Task: estimate the PBEsol result for ordered Hf0.25Zr0.75C (P4/mmm, tetragonal) (ε_biax = +0.5% in the (001) plane).
Answer: lattice parameter along the a axis 3.308 Å, c 9.291 Å, ρ 8.171 g/cm^3, avg. NN distance rNN 2.315 Å, minimum first-shell distance around C 2.305 Å and longest center-to-vertex distance in the C coordination polyhedron 2.341 Å

Q: What does r²SCAN give for Ag1 Al12 Cu1 Ir2 (P3m1, trigonal)?
A: The lattice parameter along the a axis is 4.258 Å, the c is 16.32 Å, the ρ is 5.699 g/cm^3, the avg. NN distance rNN is 2.532 Å, the minimum first-shell distance around Ir is 2.459 Å and the longest center-to-vertex distance in the Ir coordination polyhedron is 2.791 Å.

Task: estimate the PBEsol result for O4 Sc1 Ta1 (Pnc2, orthorhombic) ([001] axis strained uniaxially by +1.6%).
Answer: lattice parameter along the a axis 5.119 Å, cell length b 4.731 Å, c 5.756 Å, ρ 6.907 g/cm^3, avg. NN distance rNN 1.949 Å and minimum first-shell distance around O 1.913 Å

Q: What does PBEsol give for C5 Ta3 Zr2 (R-3m, rhombohedral)?
A: The lattice parameter along the a axis is 3.201 Å, the c is 39.28 Å, the ρ is 11.23 g/cm^3, the avg. NN distance rNN is 2.251 Å, the minimum first-shell distance around Ta is 2.226 Å and the longest center-to-vertex distance in the Ta coordination polyhedron is 2.242 Å.

Task: estimate the PBEsol result for Ga3AlO6 (Cm) (+1% uniaxial strain along [010]).
Answer: lattice parameter along the a axis 12.09 Å, cell length b 3.037 Å, c 5.776 Å, ρ 5.363 g/cm^3, avg. NN distance rNN 1.857 Å and minimum first-shell distance around Al 1.867 Å

Q: What does PBE+D3(BJ) give for HfSnS4 (P2/m)?
A: The lattice parameter along the a axis is 5.789 Å, the cell length b is 3.625 Å, the c is 6.359 Å, the ρ is 5.297 g/cm^3, the avg. NN distance rNN is 2.547 Å and the β (conventional cell) is 91.61 °.

Q: What does PBE+D3(BJ) give for Nb1 S2 Se2 W1 (P3m1, trigonal)?
A: The lattice parameter along the a axis is 3.284 Å, the c is 12.30 Å, the ρ is 7.209 g/cm^3 and the avg. NN distance rNN is 2.477 Å.

Task: estimate the PBEsol result for O9 Re1 W2 (P-3m1, trigonal) (ε_biax = +1.6% in the (0001) plane).
Answer: lattice parameter along the a axis 5.453 Å, c 6.444 Å, ρ 6.985 g/cm^3, avg. NN distance rNN 1.894 Å, minimum first-shell distance around O 1.888 Å and longest center-to-vertex distance in the O coordination polyhedron 1.926 Å

Q: What does PBE give for Fe1 Sc2 Si2 (C2/m, monoclinic)?
A: The lattice parameter along the a axis is 9.888 Å, the cell length b is 3.981 Å, the c is 9.426 Å and the β (conventional cell) is 118.6 °.

Task: estimate the PBE+D3(BJ) result for Al2 Mg1 O6 Si1 (P-3m1, trigonal) (ε_biax = +3% in the (0001) plane).
Answer: lattice parameter along the a axis 2.989 Å, c 13.59 Å, ρ 3.196 g/cm^3, avg. NN distance rNN 1.824 Å, minimum first-shell distance around Al 1.698 Å and longest center-to-vertex distance in the Al coordination polyhedron 1.825 Å

Task: estimate the PBEsol result for Al1 Ru2 W1 (Fm-3m, cubic).
Answer: lattice parameter along the a axis 6.074 Å, ρ 12.24 g/cm^3 and avg. NN distance rNN 2.630 Å

Task: estimate the PBE+D3(BJ) result for ordered MoS1.5Te0.5 (P-6m2, hexagonal) (ε_biax = -1% in the (0001) plane).
Answer: lattice parameter along the a axis 3.195 Å, c 25.09 Å, ρ 6.224 g/cm^3, avg. NN distance rNN 2.480 Å, minimum first-shell distance around S 2.409 Å and longest center-to-vertex distance in the S coordination polyhedron 2.411 Å